DFT results

[r2SCAN+D3(BJ)-ATM] A15 Mo3Ir: density of states within about 0.4 eV of the Fermi level = 1.000 states/eV per atom